Simulation summary

When In4PAsSb2 in R3m is calculated with PET-OMAD-S (machine-learned potential), the second-order elastic constant C44 is 18.92 GPa. We ran SevenNet-0 (machine-learned potential) on HfSiC2 in P6_3mc and found that its second-order elastic constant C44 is 59.46 GPa. We ran MACE-MPA-0 (machine-learned potential) on Sc2Ga2AlN5 in R3m and found that its second-order elastic constant C44 is 90.91 GPa, its Voigt-Reuss-Hill Poisson ratio ν_VRH is 0.290, its longitudinal sound speed in the polycrystalline material is 8.164 km/s, its transverse sound velocity vt of the polycrystalline aggregate is 4.443 km/s and its Debye temperature ΘD from the average sound velocity is 680.9 K. We ran PBEsol on SbO2 in Fm-3m (using the BiO2 cell parameters) and found that its second-order elastic constant C44 is 14.84 GPa, its Voigt-Reuss-Hill Poisson ratio ν_VRH is 0.342, its longitudinal sound speed in the polycrystalline material is 4.837 km/s, its transverse sound velocity vt of the polycrystalline aggregate is 2.369 km/s and its Debye temperature ΘD from the average sound velocity is 333.4 K. We ran MACE-MPA-0+D3(BJ) (machine-learned potential) on GaAl2BN4 in P-6m2 (remark: doubtful: it relaxed to a cell whose proportions differ from the given one's by over 8%) and found that its second-order elastic constant C44 is 19.13 GPa and its Voigt-Reuss-Hill Poisson ratio ν_VRH is 0.374. When BaSr3F8 in R-3m is calculated with PET-MAD-S 1.6+D3(BJ) (machine-learned potential), the second-order elastic constant C44 is 33.44 GPa. When TiHfC2 in P4/mmm is calculated with MACE-MPA-0 (machine-learned potential), the second-order elastic constant C44 is 173.8 GPa, the Voigt-Reuss-Hill Poisson ratio ν_VRH is 0.191, the longitudinal sound speed in the polycrystalline material is 7.457 km/s, the transverse sound velocity vt of the polycrystalline aggregate is 4.611 km/s and the Debye temperature ΘD from the average sound velocity is 669.4 K. When MoCo4Ni3 in P-4m2 is calculated with MACE-MPA-0 (machine-learned potential), the second-order elastic constant C44 is 144.5 GPa, the Voigt-Reuss-Hill Poisson ratio ν_VRH is 0.275, the longitudinal sound speed in the polycrystalline material is 6.284 km/s, the transverse sound velocity vt of the polycrystalline aggregate is 3.501 km/s and the Debye temperature ΘD from the average sound velocity is 516.3 K. We ran PBE+D3(BJ) on Sb2Te3 in R-3m and found that its second-order elastic constant C44 is 38.13 GPa. We ran MEAM (force field) on CoCu2 in I4/mmm and found that its second-order elastic constant C44 is 79.16 GPa, its Voigt-Reuss-Hill Poisson ratio ν_VRH is 0.328, its longitudinal sound speed in the polycrystalline material is 5.238 km/s, its transverse sound velocity vt of the polycrystalline aggregate is 2.651 km/s and its Debye temperature ΘD from the average sound velocity is 390.0 K. When L10 NiZn in P4/mmm is calculated with PET-OMAD-S (machine-learned potential), the second-order elastic constant C44 is 110.8 GPa, the Voigt-Reuss-Hill Poisson ratio ν_VRH is 0.299, the longitudinal sound speed in the polycrystalline material is 5.385 km/s, the transverse sound velocity vt of the polycrystalline aggregate is 2.883 km/s and the Debye temperature ΘD from the average sound velocity is 424.9 K. We ran GFN1-xTB (tight binding) on InGaAlP3 in P3m1 and found that its second-order elastic constant C44 is 29.09 GPa, its Voigt-Reuss-Hill Poisson ratio ν_VRH is 0.298, its HV (empirical estimate) is 4.972 GPa, its longitudinal sound speed in the polycrystalline material is 5.619 km/s, its transverse sound velocity vt of the polycrystalline aggregate is 3.012 km/s and its Debye temperature ΘD from the average sound velocity is 351.0 K.